DFT results

## KCdBi2 (space group I4/mmm)
DFT (r2SCAN) results
compression modulus: 22 GPa